Calculated properties

bare Si0.5Ge0.5(100), with buckled dimers (p(2×2)), etch step Cl2(g) → Cl (on 1 Ge) + Cl (on 1 Si) (Cl2 breaking its Cl-Cl bond), in-plane cell area of 1.22 nm²
functional: r2SCAN+rVV10
remark: one random arrangement of the alloy
change in zero-point energy from the separated reactants to the product: 0.04 eV

Si(110) whose top-layer Si atoms each carry one H, etch step (*Si)(*SiH)2SiCl + Cl(g) → (*SiH)2SiCl2 + *Si• (Cl• breaking the Si-Si back bond), cell area 1.25 nm²
functional: r2SCAN+rVV10
remark: without the halogen atom's spin-orbit coupling
zero-point vibrational energy correction to the reaction energy, separated reactants to product: 0.03 eV